First-principles data

DFT-PBE gives Ta substituting for Zr in ZrVF6 (space group I4/mmm) (1 in 4) a computed widest band gap in the vicinity of the Fermi level of 0.421 eV and a computed E_LUMO − E_HOMO of 0.257 eV.

DFT-PBEsol predicts that the (10-10) surface of HfTi2N3 (space group P-3m1) (5.3 Å film) has an E_vac − E_F of 4.1 eV.

r2SCAN+SOC predicts that the Ni2In3(0001) surface (space group P-3m1) (5.4 Å thick) has a mean density of states in a window of roughly ±0.2 eV centred on E_F of 0.684 states/eV per atom.

PBE+D3 predicts that Al4AsPS3 (space group P-6m2) has a computed energy band gap of 0.0 eV.

DFT-r2SCAN predicts that a Pb_Li center in Nowotny–Juza lithium zinc phosphide (1 of 16 replaced) (remark: doubtful: it includes the strain energy of another functional's geometry) has a substitution energy E_sub of 5.4 eV.

DFT-PBEsol predicts that NbZrZn2 (space group Cmm2) has a mean density of states in a window of roughly ±0.4 eV centred on E_F of 0.670 states/eV per atom.

SevenNet-0 (machine-learned potential) predicts that a neutral V_O center (next to 1 Sn) in potassium stannate (space group Pnma) (24-atom host supercell, chemical potentials taken from the elemental phases) has a defect formation energy of 2.8 eV.

MACE-MPA-0+D3(BJ) (machine-learned potential) predicts that a free-standing 2D crystal of ordered Mg0.5Cd0.5Cl2 (space group P2/c) (2 monolayers) has a cleavage energy of 0.2 J/m2.

DFT-PBEsol gives Sb substituting for Sn in Cu3Sn (space group P63/mmc) (1 in 6) (remark: doubtful) a substitution energy E_sub of 0.3 eV.

HSE06@PBE gives ZrSiC2 (space group P3m1) a computed energy band gap of 1.9 eV.

As measured, Na (Im-3m) has a work function of 2.75 eV (very pure sample). RPBE predicts that the hcp sodium(0001) surface (15.5 Å thick) has an E_vac − E_F of 2.8 eV.

DFT-PBEsol gives the NaAuPb(110) surface (space group Fmmm) (7.3 Å thick) a mean density of states in a window of roughly ±0.2 eV centred on E_F of 0.425 states/eV per atom.